First-principles data

With r2SCAN, we obtain for IrSc6O12 in R-3 an atomisation energy per atom including spin-orbit effects of 6.59 eV/atom.
With r2SCAN+rVV10, we obtain for tungsten oxytetrafluoride in I4 an atomisation energy per atom including spin-orbit effects of 5.21 eV/atom.